Q: What does LDA give for Lu2HfC2 (Immm)?
A: The mean density of states in a window of roughly ±0.4 eV centred on EF is 0.445 states/eV per atom.

Q: What does MS-B86bl give for Ir6Zn3AlGa2 (Immm)?
A: The mean density of states in a window of roughly ±0.4 eV centred on EF is 0.313 states/eV per atom and the excess enthalpy over a mechanical mixture of Fm-3m Ir2ZnGa and Fm-3m Ir2ZnAl is -2.001 meV per atom.

Task: estimate the r²SCAN result for Fe2CoNi intermetallic (F222, No. 22).
Answer: mean density of states in a window of roughly ±0.4 eV centred on EF 0.737 states/eV per atom, spin polarization near the Fermi level -64.92 % and maximum local spin moment 2.965 μ_B

Q: What does optB88-vdW give for HfMnGe (P-62m)?
A: The mean density of states in a window of roughly ±0.4 eV centred on EF is 0.729 states/eV per atom, the spin polarization near the Fermi level is -11.44 % and the maximum local spin moment is 2.705 μ_B.